Simulation summary

| Formula | Symmetry | Theory | Remark | Result |
|---|---|---|---|---|
| monoclinic Fe5Si | #12 | r2SCAN meta-GGA | - | C46 -29.2 GPa |
| monoclinic La2B3C2 | #10 | r2SCAN meta-GGA | - | C15 -1.0 GPa |
| orthorhombic YMgZn3 | #63 | r2SCAN meta-GGA | - | C66 16.5 GPa |
| orthorhombic Mg8RuSn2 | #71 | r2SCAN meta-GGA | - | C44 30.7 GPa |
| tetragonal Y2Pd3AuSn4 | #115 | r2SCAN meta-GGA | - | C44 12.5 GPa |
| rhombohedral ZrTaMn4 | #160 | r2SCAN meta-GGA | - | C12 0.2 GPa |
| Sc2AgSn | Fm-3m | r2SCAN meta-GGA | elastically unstable | C11 76.6 GPa; C12 83.0 GPa; C44 53.4 GPa |
| Rh2CuSb | Fm-3m | r2SCAN meta-GGA | elastically unstable | C11 154 GPa |
| tetragonal Ti3PtO | #140 | r2SCAN meta-GGA | - | C12 185 GPa; C44 29.4 GPa |
| orthorhombic Zr4V3Mn5 | #38 | r2SCAN meta-GGA | - | C13 42.0 GPa; C23 35.8 GPa |
| (O2)RhF6 | P-1 | r²SCAN+rVV10 | - | C14 0.3 GPa; C15 0.0 GPa |
| tetragonal Nb2WMn | #123 | r2SCAN meta-GGA | - | C12 79.9 GPa; C66 69.3 GPa |
| monoclinic Ba8Pd2Pt | #12 | r2SCAN meta-GGA | - | C25 0.2 GPa |
| tetragonal Sr2Pd3AlGe4 | #115 | r2SCAN meta-GGA | - | C44 26.6 GPa |
| monoclinic TaV6Mo2 | #12 | r2SCAN meta-GGA | - | C12 116 GPa |
| SrNiN | P4/mmm | r2SCAN meta-GGA | - | C11 139 GPa; C12 55.3 GPa; C13 24.0 GPa; C33 431 GPa; C44 23.1 GPa; C66 61.4 GPa |